Computed values

1. ordered PbS$_{0.25}$Se$_{0.25}$Te$_{0.5}$ (P3m1): r2SCAN (remark: doubtful) CBM effective mass 0.57 mₑ
2. TaMo$_5$ (P2/m), +2% [100] uniaxial strain: r2SCAN-L theoretical bandgap 0.00 eV
3. SrMg$_2$H$_6$ (P$\bar{3}$1m), -2.25% (11$\bar{2}$0) biaxial strain, out-of-plane dimension fixed: optPBE-vdW theoretical E$_g$^dir 3.176 eV
4. HfCo$_3$B (Pm$\bar{3}$m): HSE06 G$_{Hill}$ 124.0 GPa, E$_{VRH}$ 318.4 GPa, C$_{11}$ 475.7 GPa, C$_{12}$ 130.4 GPa, C$_{44}$ 99.13 GPa, Voigt-Reuss-Hill Poisson ratio ν$_{VRH}$ 0.284
5. PtCoO$_2$ (R$\bar{3}$m), under an applied pressure of 15 GPa: PET-OMat-S (machine-learned potential) mean atomic volume 9.8 Å3/atom
6. TaNb$_5$ (Cmmm): PBEsol lowest optical-branch frequency at the BZ center (negative for an imaginary mode) 120.4 cm-1
7. beta-MoSi$_2$ (P6$_2$22): evGW@r2SCAN theoretical bandgap 0.15 eV
8. AuHg2GaTe4 (I-42m): PBEsol C$_{44}$ 23.46 GPa, Voigt-Reuss-Hill Poisson ratio ν$_{VRH}$ 0.343, speed of sound (longitudinal, polycrystalline) 3.029 km/s, polycrystalline transverse sound velocity 1.480 km/s, θ$_D$ from the mean sound velocity 156.0 K
9. Pt$_2$CdCu (P4mm): LDA DOS within ~0.2 eV of E$_F$ 0.480 states/eV per atom, average band velocity magnitude at E$_F$ 6.734 10⁵ m/s
10. GeCu$_2$O$_4$ (Fddd): HISS (remark: without LO-TO splitting) highest optical phonon frequency at Γ 853 cm-1
11. Sb$_3$AlNAs$_3$ (Cm), in the unit cell of In$_3$AlNAs$_3$: HSEsol theoretical bandgap 0.00 eV
12. AgInP$_2$Se$_5$S (P1): GW (G0W0 from PBEsol) theoretical E$_g$^dir 1.851 eV
13. InScO$_3$ (P6$_3$/mmc), in the unit cell of InGaO$_3$: PET-OMAD-S (machine-learned potential) C$_{44}$ 64.24 GPa, Voigt-Reuss-Hill Poisson ratio ν$_{VRH}$ 0.378, speed of sound (longitudinal, polycrystalline) 7.429 km/s, polycrystalline transverse sound velocity 3.289 km/s, θ$_D$ from the mean sound velocity 488.5 K
14. GeSi10C (P3m1), -3% biaxial strain in the (0001) plane, other dimensions held: GFN1-xTB (tight binding) (remark: without LO-TO splitting) highest optical phonon frequency at Γ 656 cm-1
15. TaPtAl (Imma): rev-vdW-DF2 theoretical bandgap 0.00 eV
16. Zr4GaZnC2 (P-6m2): PET-OMAD-S (machine-learned potential) lowest optical-branch frequency at the BZ center (negative for an imaginary mode) 54.12 cm-1
17. ordered Mg$_{0.5}$Zn$_{0.5}$Se (R3m), -3% isotropic strain within the (0001) plane: r2SCAN cell length a 3.976 Å, lattice parameter c 20.58 Å, density 4.377 g/cc, mean NN distance 2.458 Å, shortest Mg–neighbor distance in the first coordination shell 2.500 Å, longest Mg–X distance (X = first-shell neighbor) 2.569 Å
18. Pb$_5$C$_3$Ge$_2$ (I$\bar{4}$m2): r2SCAN incompressibility 63 GPa
19. MgMoN2 (P63/mmc), +1% uniaxial strain along [0001]: r2SCAN (remark: without LO-TO splitting) highest optical phonon frequency at Γ 784 cm-1
20. RhPd (P4/mmm), in the unit cell of RhNi: r2SCAN ab-plane ρ × λ 3.671 10⁻¹⁶ Ω m², ρ$_0$ × λ (∥ c) 3.440 10⁻¹⁶ Ω m²
21. Sr2RuN2 (I4/mmm): SCAN mean atomic volume 19.2 Å3/atom
22. Ni$_2$SiO$_4$ spinel, +3% (111) biaxial strain, out-of-plane dimension fixed: PBEsol+DMFT largest persistent d-electron local moment in the paramagnet 1.894 Bohr magnetons, largest instantaneous d-shell magnetic moment 1.923 Bohr magnetons
23. CsKS (F-43m): mBEEF directionally averaged hole effective mass (harmonic mean) 2.837 mₑ
24. ordered PtSSe$_{0.5}$Te$_{0.5}$ (Pm): rVV10 DOS within ~0.2 eV of E$_F$ 0.243 states/eV per atom, G$_{Hill}$ 33.99 GPa, E$_{VRH}$ 85.25 GPa, Voigt-Reuss-Hill Poisson ratio ν$_{VRH}$ 0.254